DFT results

the reaction Ti(CH3CH(CH3)O)2(NH)* → Ti(CH3CH(CH3)O)2* + NH* on N/Ti-terminated TiN(100) / rev-vdW-DF2 / transition-state Ti–N bond length for the bond being broken 3.03 Å / ν_imag of the transition state (magnitude, slab frozen) 123 cm^-1 / Q_ads^TS (Bader, net) -0.88 e / zero-point vibrational energy correction to the forward reaction barrier -0.01 eV